Calculated properties

formula  space group  theory  onset of direct absorption at 1 per μm [eV]  computed onset above band gap [eV]  onset of direct absorption at 10 per μm [eV]  direct absorption at 589 nm [per μm]  efficiency of an ideal solar cell 0.5 μm thick by direct absorption [%]
tetragonal Gd₂O₂BrCl  P4mm, no. 99  r²SCAN+rVV10 shifted to the HSE06 gap  6.15  0.19  6.42  0.00  0.0
orthorhombic AlCa₃N₃  Cmce, no. 64  r²SCAN shifted to the HSE06 gap  3.68  0.37  4.09  0.00  0.7
orthorhombic CaTeO₃  Pca2₁, no. 29  r²SCAN+rVV10 shifted to the HSE06 gap  5.02  0.22  5.34  0.00  0.0
rhombohedral GaSbO₃  R3̄, no. 148  r²SCAN+rVV10 shifted to the HSE06 gap  4.45  0.44  4.57  0.00  0.0
NaPdGaO4  Imma  r²SCAN shifted to the HSE06 gap  3.26  0.60  3.82  0.00  2.0
monoclinic CuCs₂Br₃  C2/c, no. 15  r²SCAN+rVV10 shifted to the HSE06 gap  4.08  0.08  5.42  0.00  0.0
trigonal InAcTeO₆  P3̄1c, no. 163  r²SCAN shifted to the HSE06 gap  5.34  0.86  5.70  0.00  0.0
monoclinic RhP₃O₉  Cc, no. 9  r²SCAN shifted to the HSE06 gap  4.17  0.07  4.37  0.00  0.0